{"formula": "alpha-MoO3", "xc": "r²SCAN", "mass density [g/cm^3]": 4.60, "energy of cohesion [eV/atom]": 5.58, "measured": "density 4.709 g/cm³ (orthorhombic layer structure, Pbnm, 298 K, from lattice parameters), cohesive energy 2136 kJ/mol (orthorhombic, atomization energy at 0 K)"}
{"formula": "orthorhombic SnSrO3", "sg": "Pnma", "xc": "r²SCAN", "net spin moment [μ_B/atom]": 0.00}
{"formula": "CoNi8", "sg": "P-3m1", "xc": "r²SCAN", "volume per atom [Å3/atom]": 10.5}
{"formula": "Sr8GaHf7N16", "sg": "C2/m", "case": "no spin", "xc": "r2SCANh", "calculated energy gap [eV]": 0.00}
{"formula": "Nb3NiSi3", "sg": "C2/m", "xc": "r²SCAN", "bulk modulus [GPa]": 208}
{"formula": "tetragonal RuCo3Sc4", "sg": "P4/mmm", "xc": "r²SCAN", "mass density [g/cm^3]": 6.03, "energy above the convex hull of competing phases [meV/atom]": 4, "energy of cohesion [eV/atom]": 4.93, "total density of states (TDOS) at EF [per eV per atom]": 0.36}
{"formula": "Y2IrO6", "sg": "P212121", "xc": "r²SCAN", "net spin moment [μ_B/atom]": 0.00}
{"formula": "orthorhombic MgB7", "sg": "Imma", "xc": "r²SCAN", "G [GPa]": 195, "Young's modulus [GPa]": 435}
{"formula": "orthorhombic Ta16Al7InO48", "sg": "Fmmm", "xc": "HSE06", "calculated energy gap [eV]": 1.17}
{"formula": "Ca3Ga2O6", "sg": "Pc", "case": "(001) surface", "xc": "r²SCAN", "surface energy σ [J/m2]": 0.80}
{"formula": "tetragonal ZnLi6O4", "sg": "P42/nmc", "xc": "DD-RSH-CAM with spin-orbit coupling", "calculated Eg^dir − Eg (DD-RSH-CAM) [eV]": 0.00}
{"formula": "tetragonal Ru2ThGe2(001)", "sg": "I4/mmm", "xc": "r²SCAN", "E_vac − EF [eV]": 2.83}
{"formula": "hexagonal SnPt2Si2", "sg": "P63/mmc", "xc": "r²SCAN", "calculated energy gap [eV]": 0.00}
{"formula": "IrZnIn", "sg": "Pmmm", "case": "(110) surface", "xc": "r²SCAN", "surface energy σ [J/m2]": 1.38}
{"formula": "triclinic WFeMn2O6", "sg": "P1", "xc": "r2SCAN+U", "ΔEf [eV/atom]": -2.01}
{"formula": "tetragonal Pd6CoFe", "sg": "P4/mmm", "case": "neutral Fe vacancy, in the iron-rich limit", "xc": "r²SCAN", "formation enthalpy [eV]": 1.56}
{"formula": "cubic Pd16S7(111)", "sg": "I-43m", "xc": "RPBE", "RPBE adsorption energy of H [eV]": -0.31}
{"formula": "orthorhombic PtNi2LaB", "sg": "Imma", "xc": "r²SCAN", "volume per atom [Å3/atom]": 15.7}
{"formula": "Ca2Cu3Ge5", "sg": "Ibam", "case": "(001) surface", "xc": "r²SCAN", "E_vac − EF [eV]": 3.88}
{"formula": "Ba3In2O5Cl2", "sg": "I4/mmm", "xc": "r2SCAN+rVV10", "vertical energy gap from the conduction band edge to the next band up [eV]": 1.16, "smallest energy separation to the next band among states near the valence band maximum [eV]": 0.00, "hole effective mass in the lightest direction [m_e]": 0.56, "splitting between the spin-up and spin-down valence band maxima [eV]": 0.00, "energy separation between the highest and second-highest valence bands at the VBM k-point [eV]": 0.00}
{"formula": "orthorhombic HfScSi2(110)", "sg": "Amm2", "xc": "r²SCAN", "E_vac − EF [eV]": 4.10}
{"formula": "monoclinic HfCd3Ag8Ge4Te12Se4(100)", "sg": "Cm", "xc": "r2SCAN+rVV10", "surface energy σ [J/m2]": 0.34}
{"formula": "Y2Al3Si", "sg": "Pmm2", "case": "(102) surface", "xc": "r²SCAN", "surface energy σ [J/m2]": 1.16}
{"formula": "rhombohedral Tl2Zr5C3", "sg": "R-3m", "xc": "r²SCAN", "volume per atom [Å3/atom]": 17.4}
{"formula": "CaPt2Zn4", "sg": "P42/mnm", "case": "(100) surface", "xc": "learned potential, on a structure that it relaxed and DFT didn't", "OH adsorption energy from a machine learning potential (structure relaxed with that potential, not DFT) [eV]": -1.21}
{"formula": "monoclinic HgBa2I6", "sg": "P21/c", "xc": "r2SCAN+rVV10", "mass density [g/cm^3]": 5.58, "energy above the convex hull of competing phases [meV/atom]": 14, "energy of cohesion [eV/atom]": 3.04}
{"formula": "tetragonal MgAs4(112)", "sg": "P41212", "xc": "r2SCAN+rVV10", "surface energy σ [J/m2]": 0.84}
{"formula": "monoclinic Pd5B(11-2)", "sg": "P21/c", "xc": "r²SCAN", "E_vac − EF [eV]": 4.77}
{"formula": "rhombohedral Sn3Sr14As12(10-11)", "sg": "R3", "xc": "r²SCAN", "remark": "may be polar", "surface energy σ [J/m2]": 0.67}
{"formula": "K6HgCl8", "sg": "Fm-3m", "xc": "HSE06", "calculated minimum direct band gap [eV]": 4.17}
{"formula": "orthorhombic Bi3Rh4La2", "sg": "Cmce", "xc": "r²SCAN", "calculated energy gap [eV]": 0.00}
{"formula": "rhombohedral CoNi3O6(10-17)", "sg": "R-3", "xc": "r²SCAN", "surface energy σ [J/m2]": 1.46}